According to LDA, CuBiSe2 (R3m) has a volume of 25.4 Å³ per atom.